crystal, symmetry, theory, remark, bulk modulus B [GPa]
Cd3Zn2Se2Te3, R3m, Stillinger-Weber (force field), -, 51
cubic MgPbF6, Fm-3m, PET-MAD-S 1.6 (machine-learned potential), -, 79
tetragonal Ba4MgCd, P4/mmm, HISS, -, 13
tetragonal lanthanum orthoantimonate (LaSbO4), I4_1/a, SevenNet-l3i5 (machine-learned potential), -, 113
rhombohedral MgIn2SiO6, R-3, SevenNet-l3i5+D3(BJ) (machine-learned potential), -, 142
orthorhombic Ta3Ge2Si4, C222, SevenNet-l3i5 (machine-learned potential), -, 158
WRh2, Cmcm, PBEsol, -, 319
Zr2Ir2BiSb, P-4m2, PET-OMAD-S (machine-learned potential), -, 140
trigonal BaLaZn2Sb2, P-3m1, PET-MAD-S 1.6 (machine-learned potential), -, 48
tetragonal TaCu2Al, P4mm, MACE-MPA-0 (machine-learned potential), -, 151
tetragonal NiPt2Pd, P4/mmm, PET-OMat-S (machine-learned potential), -, 208
BaNi2Si2N, I4/mmm, PBEsol, -, 129
rhombohedral Pb3Ge11, R3m, PET-OMAD-S (machine-learned potential), -, 50
Hg3ZnS2Te2, Pmm2, PBEsol, -, 52
NaInSiO4, I-4, SevenNet-l3i5+D3(BJ) (machine-learned potential), -, 48
orthorhombic Sc2Ga2InN5, Immm, PBEsol, -, 204
CaLi2SiSTe3, Cm, PBEsol, -, 24
rhombohedral SnGeSi8, R3m, PET-MAD-S 1.6 (machine-learned potential), -, 79
SrCdSn, P63mc, PET-OMat-S (machine-learned potential), -, 37
CdIn2SiO6, R3, MACE-MPA-0 (machine-learned potential), -, 151
tetragonal AgCu2SbTe4, I-42m, r2SCAN, -, 50
Fr2AgCl5, P4/mmm, HSE06, doubtful: it relaxed to a cell whose proportions differ from the given one's by over 8%, 10
tetragonal Ba4AsP, P4/mmm, MACE-MPA-0 (machine-learned potential), -, 28
tetragonal V3Re5, P4/mmm, HSE06, -, 343